First-principles data

InZnPTe [R3m] by DFT-HSE06 => p-type Fermi surface complexity factor calculated with the HSE06 hybrid functional 1.1, smallest principal hole effective mass (HSE06) 0.27 mₑ, HSE06-calculated hole mass mh along the highest-mass direction 1.09 mₑ, min[E_VB1(k) − E_VB2(k)] for the top two valence bands near the VBM (HSE06) 0.08 eV, assured hole complexity factor calculated with the HSE06 hybrid functional 1.1, assured DOS mass md* for holes from HSE06 0.38 mₑ
Y2FeCrO6 [P21/c] by DFT-r2SCAN => calculated E_gap 1.13 eV
MgAl2GeN4 [I-42m] by r2SCANh => calculated E_gap 4.75 eV
Ga₃TcN₂₀O₅₆ [I-4] by r2SCAN+rVV10 => mass density 2.60 g/cm^3, energy relative to competing phases 29 meV/atom, cohesive energy (E_coh) 3.83 eV per atom
Ti₂CCl₂ MXene by vdW-DF3-opt2 => energy per unit area required to peel a layer from the bulk 18.68 meV/Å²
MoAl₆Lu₁₇O₃₆ [P1] by DFT-r2SCAN => bulk elastic modulus 178 GPa
chalcopyrite silver aluminium selenide [I-42d], neutral missing silver atom, Ag-rich by r2SCAN+rVV10 => energy of formation 0.86 eV
Fe4GaAl3 [I4/mmm] by DFT-r2SCAN => E_f -0.15 eV per atom
K4Zn3F10 [I4/mmm] by DFT-HSE06 => calculated E_gap 6.55 eV
alpha-molybdenum disilicide by DFT-r2SCAN => bulk elastic modulus 220 GPa; vs measured: bulk modulus 191.8 GPa (tetragonal, sample density 5.991 g/cm3, about 96% dense)
Al₃Zr₂C₄ [P6₃/mmc] by DFT-PBEsol => volume per atom 11.8 A^3/atom
Mg2Ir5BeB2 [P4/mbm] by DFT-r2SCAN => E_f -0.56 eV per atom
CdHgAsBr [Pmma] by vdW-DF3-opt2 => mass density 6.24 g/cm^3, energy relative to competing phases 39 meV/atom
natisite-type TiNa₂GeO₅ by DD-r2SCANH with spin-orbit coupling => calculated E_gap 7.14 eV
shandite Sn₂Rh₃S₂ [R-3m] by r2SCAN+rVV10 (remark: the magnetic order is undecided) => net magnetization 0.07 μ_B/atom
Cd4ZnTe5 [R3m] by r2SCAN+rVV10 => net magnetization 0.00 μ_B/atom
TaAgCs₂Se₄ [Fddd] by DFT-r2SCAN => r2SCAN electronic dielectric constant 4.00
AlInP₂ [P-4m2], interstitial chlorine by r2SCAN, against HSE06's band edges => EC − ED 1.03 eV, acceptor ionisation energy (EA − EV) 1.45 eV, depth ΔE of the deepest defect level from the closer of Ec and Ev 1.03 eV
ZnNi₂Gd₂ (201) [P4/mbm] by DFT-r2SCAN => surface energy 1.13 J m⁻²
TaNb2Pd [Cmmm], (010) surface by DFT-r2SCAN => work function φ 4.40 eV
Pd5Si [C2/m] by DFT-PBEsol => calculated E_gap 0.00 eV
TaTi₁₅Hf₈O₄₈ [Cm] by DFT-r2SCAN => E_f -3.43 eV per atom
chalcopyrite silver thiogallate (110) by DFT-r2SCAN => surface energy 0.46 J m⁻²
Zr2TiC2 [C2/m], neutral C vacancy, C-rich by DFT-r2SCAN => energy of formation 2.33 eV